{"compound": "Al2BP2As", "space_group": "P3m1", "system": "+0.5% biaxial strain in the (0001) plane", "method": "PBEsol on HSE06 bands + spin-orbit coupling", "mean mobility of electrons over crystal directions at 300 K [cm²/Vs]": 456.3, "average electron mobility μe parallel to the strain plane at 300 K [cm²/Vs]": 430.2, "mobility of electrons along the normal to the strained plane at T = 300 K [cm²/Vs]": 508.4, "μh (300 K, directional average) [cm²/Vs]": 277.4, "μh (strain-plane average, 300 K) [cm²/Vs]": 384.3, "μp normal to the strained plane at 300 K [cm²/Vs]": 63.55}